Crystal & Symmetry & Theory & Remark & Result \\
\hline
brannerite-type MnV2O6 & C2/m & r2SCAN+U & without scattering by spins & lattice thermal conductivity along the a axis at 300 K from the Boltzmann transport equation with r2SCAN+U 3.36 W m-1 K-1; b-axis lattice thermal conductivity κl at T = 300 K from Boltzmann transport theory at the r²SCAN+U level 6.33 W m-1 K-1; κL along c at 300 K (r2SCAN+U, phonon BTE) 3.15 W m-1 K-1; lattice thermal conductivity along the most conductive direction at 300 K (BTE, r2SCAN+U) 6.33 W m-1 K-1; average κL at 300 K without isotope scattering (r2SCAN+U, phonon BTE) 4.15 W m-1 K-1 \\
SrCo2(AsO4)2 & P-1 & r2SCAN+U & without scattering by spins & lattice thermal conductivity along the a axis at 300 K from the Boltzmann transport equation with r2SCAN+U 1.57 W m-1 K-1; b-axis lattice thermal conductivity κl at T = 300 K from Boltzmann transport theory at the r²SCAN+U level 1.20 W m-1 K-1; κL along c at 300 K (r2SCAN+U, phonon BTE) 1.35 W m-1 K-1; lattice thermal conductivity along the most conductive direction at 300 K (BTE, r2SCAN+U) 1.62 W m-1 K-1; average κL at 300 K without isotope scattering (r2SCAN+U, phonon BTE) 1.34 W m-1 K-1 \\
Mg30FeVO32 & P4/mmm & r2SCAN+U & without scattering by spins & lattice thermal conductivity along the a axis at 300 K from the Boltzmann transport equation with r2SCAN+U 28.13 W m-1 K-1; b-axis lattice thermal conductivity κl at T = 300 K from Boltzmann transport theory at the r²SCAN+U level 28.13 W m-1 K-1; κL along c at 300 K (r2SCAN+U, phonon BTE) 28.01 W m-1 K-1; lattice thermal conductivity along the most conductive direction at 300 K (BTE, r2SCAN+U) 28.13 W m-1 K-1; average κL at 300 K without isotope scattering (r2SCAN+U, phonon BTE) 29.12 W m-1 K-1 \\
Mo1 Na3 O4 & Pmn2_1 & r2SCAN+U+rVV10 & without scattering by spins & lattice thermal conductivity along the a axis at 300 K from the Boltzmann transport equation with r2SCAN+U 2.87 W m-1 K-1; b-axis lattice thermal conductivity κl at T = 300 K from Boltzmann transport theory at the r²SCAN+U level 1.90 W m-1 K-1; κL along c at 300 K (r2SCAN+U, phonon BTE) 4.13 W m-1 K-1; average κL at 300 K without isotope scattering (r2SCAN+U, phonon BTE) 2.98 W m-1 K-1; lattice thermal conductivity along the most conductive direction at 300 K (BTE, r2SCAN+U) 4.13 W m-1 K-1 \\